formula; space group; system; theory; remark; result
gas-phase dissociative ionization e⁻ + NMe2Pr → CH3NCH2CH2CH3 + CH3⁺ + 2 e⁻; -; parent molecule: N,N-dimethylpropylamine; CCSD(T)//ωB97X-D3(BJ); -; thermochemical threshold at 0 K 13.08 eV
hydrogenated amorphous silicon, with 10% H (modelled as H12Si108); -; reaction Si-H + HF → Si-F + H2 of one molecule with one Si-H bond, at one 1.5 Å bond picked for a low product, with the attacked Si bonded to 1 H and 3 Si, and the leaving H to 1 Si; r2SCAN+rVV10; "this method missed its lab check on reaction energies; a learned potential made the glass; some cells of the glass have a lower form"; "reaction Gibbs energy including by-product desorption to the gas phase at 25 °C and 1 bar of each gas -1.18 eV; reaction Gibbs energy including by-product desorption to the gas phase at 400 °C and 1 bar of each gas -1.12 eV; reaction Gibbs energy including by-product desorption to the gas phase at 900 °C and 1 bar of each gas -1.05 eV"
amorphous InGaZnO4 cooled from the melt at 3 K/ps; -; In atom (bonded to 5 O at 2.06 to 2.20 Å), defect-free, melt-quenched sample 3; r²SCAN; "such values missed their lab check, which had only other elements; a learned potential made the glass"; "¹¹⁵In NMR quadrupolar coupling parameter C_Q -255 MHz; asymmetry parameter η of the electric field gradient tensor 0.71"
hydroxylated α-cristobalite SiO2(101) (single silanols, 4.9 OH/nm²); -; "N atom (in C6H15HfN2; bonded to 2 C and Hf) of the adsorbed product of the step O-Hf(NEtMe)3* → O-Hf(NEtMe)(NMeCHMe)* + HNEtMe (earlier: Hf(NEtMe)4 binds at O-H and loses NEtMe as HNEtMe), θ = 0.61 nm⁻²"; r2SCAN on r2SCAN+rVV10 geometries; the product may have lower forms; "ground-state Bader charge of N -1.29 e; Bader charge on N in the core-hole state, including the charge of the hole -1.19 e; extra electrons in the adsorbate's Bader volumes with the core hole relative to the ground state (overestimate of charge transfer) 0.15"
isolated neutral Cu–Hf atom pair; -; unrestricted formalism, lowest electronic state obtained; scalar-relativistic r2SCAN; -; "difference between the numbers of majority- and minority-spin electrons at 1.4 Å 3; difference between the numbers of majority- and minority-spin electrons at 1.5 Å 3; difference between the numbers of majority- and minority-spin electrons at 1.6 Å 3; difference between the numbers of majority- and minority-spin electrons at 1.8 Å 3"
organosilicate glass (SiCOH) with one methyl group to three Si (modelled as Si30C10O55H30); -; reaction Si-CH3 + HF → Si-F + CH4 of one molecule with one Si-CH3 bond, at one 1.84 Å bond picked as typical, with the attacked Si bonded to 3 O and 1 C, and the leaving C to 3 H and 1 Si at angles of 111°, 111° and 111° to the bond; transition-state theory on r2SCAN+rVV10; "not checked against measurements; the glass is a bond-switching model; may be several orders of magnitude too high; no tunnelling or back reaction"; "log10 of the first-order rate constant in s⁻¹ at 25 °C for a molecule adjacent to the bond -19.2; log10 of the rate in s⁻¹, normalized per bond, at the equilibrium gas loading for 1 bar and 25 °C -19.2"
monoclinic ordered In0.125Al0.875N; Cm, no. 8; Al-site Ir, atomically ordered alloy, substitution at the 4b Wyckoff site, 4 neighbouring N atoms, average site–N distance 1.90 Å; DD-RSH-CAM; "spin-orbit coupling matters here, and is left out; less sure for a partly filled d or f shell; a charge may not be stable"; "(3-/2-) level relative to the valence band maximum 5.19 eV; (3-/2-) level's depth below the conduction band minimum 0.04 eV"
tetragonal perovskite lead titanium oxide; -; Ti-site Si, each chemical potential set to the energy per atom of the pure element; HSE06; "a hybrid suits this metal reservoir poorly; not checked against measurements"; "formation energy ΔEf with the Fermi level at the center of the bandgap 2.42 eV; equilibrium charge state for a mid-gap Fermi level 0.00 e; formation energy E_f of the defect with charge 0 for a Fermi level at the top of the valence band 2.42 eV"